Computed values

monoclinic ordered Zr0.75Ti0.25SSe (Cm); r2SCAN+D3(BJ)-ATM (remark: doubtful: it includes the strain energy of another functional's geometry); E_form -1.64 eV atom⁻¹
monoclinic Cu2GeS3; r²SCAN; E_form -0.42 eV atom⁻¹ [observed: formation enthalpy -213.7 kJ/mol (298 K, EMF)]
cubic HfTaFe4 (F-43m); GGA-PBEsol; E_form -0.29 eV atom⁻¹
tetragonal AgSn4 (P4/nbm); DFT-LDA (remark: doubtful: it includes the strain energy of another functional's geometry); E_form -0.01 eV atom⁻¹
orthorhombic MgScNi (Cmcm); DFT-LDA (remark: doubtful: it includes the strain energy of another functional's geometry); E_form -0.34 eV atom⁻¹
CoNiInSb (P21); vdW-DF2 (remark: doubtful: it includes the strain energy of another functional's geometry); E_form 0.36 eV atom⁻¹
monoclinic CdHgZnS3 (P21); SevenNet-0 (machine-learned potential); E_form -0.52 eV atom⁻¹
monoclinic TiCoSi (P21/m); vdW-DF2 (remark: doubtful: it includes the strain energy of another functional's geometry); E_form -0.50 eV atom⁻¹
monoclinic BaScTe3 (C2/m); PET-OMAD-S+D3(BJ) (machine-learned potential); E_form -1.20 eV atom⁻¹
K4InBr5 (I4/m); vdW-DF2 (remark: doubtful: it includes the strain energy of another functional's geometry); E_form -2.01 eV atom⁻¹
Pb2Sn2Se3Te (Amm2); HSE (remark: doubtful: it includes the strain energy of another functional's geometry); E_form -0.45 eV atom⁻¹
rhombohedral Cu2RuBr6 (R-3); DFT-LDA (remark: doubtful); E_form -0.59 eV atom⁻¹
LiCu2AgZrSe4 (P-42m); SevenNet-0 (machine-learned potential); E_form -0.72 eV atom⁻¹
monoclinic Cr2Pd3Pt5 (Pm); r²SCAN (remark: not the ground state); E_form -0.19 eV atom⁻¹
orthorhombic Y6Rh4Zn5Au (Amm2); GGA-PBEsol; E_form -0.60 eV atom⁻¹
tetragonal ScZrInGa (P4mm); r²SCAN; E_form -0.55 eV atom⁻¹